crystal, space group, system, method, share of the lattice thermal conductivity that is tunnelling between modes at 300 K by the Boltzmann equation in a learned potential [%], share of the heat-carrying phonons' scattering that is by four-phonon collisions at 300 K by the Boltzmann equation in a learned potential [%], free path beyond which half of the heat is carried at 300 K by the Boltzmann equation in a learned potential [nm], lattice thermal conductivity along a at 300 K by the Boltzmann equation in a learned potential [W/(m K)], lattice thermal conductivity along b at 300 K by the Boltzmann equation in a learned potential [W/(m K)], lattice thermal conductivity along c at 300 K by the Boltzmann equation in a learned potential [W/(m K)]
Cu4TiTeSe3, R3m, temperature: 300, "Boltzmann equation in PET-MAD, on a structure that the potential relaxed and DFT didn't", 7.30, 20.2, 48.3, 1.58, 1.58, 1.28
Tl2Ga4Te9, P4/m, temperature: 300, "Boltzmann equation in PET-MAD, on a structure that the potential relaxed and DFT didn't", 28.52, 18.6, 2.6, 0.26, 0.26, 0.58
orthorhombic potassium cuprate(III), "Cmcm, No. 63", temperature: 300, "Boltzmann equation in PET-MAD, on a structure that the potential relaxed and DFT didn't", 6.47, 20.9, 4.9, 1.03, 1.31, 9.05
orthorhombic AgCuO2, "Pmna, No. 53", temperature: 300, "Boltzmann equation in PET-OMat, on a structure that the potential relaxed and DFT didn't", 3.15, 7.9, 20.1, 8.52, 8.96, 8.13